Simulation summary

Q: What does r²SCAN on r²SCAN+rVV10 geometries give for a Pca2_1 Hf<sub>0.5</sub>Zr<sub>0.5</sub>O<sub>2</sub> (111) slab in vacuum (5 cation layers) (P<sub>s</sub> along c, interleaved Hf and Zr atomic layers, each surface carrying 3 H<sub>2</sub>O and the positive one donating 1 H⁺ to the negative one, counts per 45 Å² cell) (remark: not checked against measurements; sensitive to the arrangement of H)?
A: The electron potential energy in vacuum outside the positive polar surface minus that outside the negative one is 0.99 eV.

Task: estimate the r²SCAN+rVV10 result for a Pca2_1 HfO<sub>2</sub> (001) slab in vacuum (3 cation layers) (P<sub>s</sub> along c, 1 × (OH⁻ on the + face, H⁺ on the − face) adsorbed per cell of area 26 Å²) (remark: not checked against measurements; sensitive to the arrangement of H).
Answer: electron potential energy in vacuum outside the positive polar surface minus that outside the negative one -0.25 eV and ionization potential change ΔI compared with the bare slab (bulk valence band top to vacuum level, both faces averaged) -0.56 eV